| formula | space group | system | functional | result |
|---|---|---|---|---|
| Ta2WMoN4 | P3m1 | at 8 GPa | r²SCAN | density of states within about 0.2 eV of the Fermi level 0.284 states/eV per atom |
| Cd2PbSiBi4 | No. 121 | - | r²SCAN | density of states within about 0.2 eV of the Fermi level 0.296 states/eV per atom |
| Ba2SnGeO6 | No. 123 | - | PBEsol | density of states within about 0.2 eV of the Fermi level 0.150 states/eV per atom |
| copper zinc indium oxide CuZnInO3 | No. 156 | - | v2-sregTM | density of states within about 0.2 eV of the Fermi level 0.842 states/eV per atom |
| Gd3Cd7 | Cmmm | - | r²SCAN | density of states within about 0.2 eV of the Fermi level 0.466 states/eV per atom; spin polarisation near the Fermi level 3.19 %; shear modulus (Hill average) 19.11 GPa; Young's modulus (Hill average) 51.66 GPa; largest spin moment on one atom 7.442 μB; Poisson's ratio (Hill average) 0.352 |
| Mg-Rh-Pt compound Mg6Rh2Pt | No. 164 | +1% biaxial strain in the (0001) plane | r²SCAN | density of states within about 0.2 eV of the Fermi level 0.267 states/eV per atom; energy relative to the unstrained cell 1.991 meV/atom; mean in-plane stress, positive in tension 1.963 GPa |
| Na3Zn | Fm-3m | - | rMGGAC | density of states within about 0.2 eV of the Fermi level 0.442 states/eV per atom; mean Fermi velocity 8.097 10⁵ m/s |
| Ag-Cu compound Ag3Cu5 | No. 8 | - | HISS | density of states within about 0.2 eV of the Fermi level 0.215 states/eV per atom |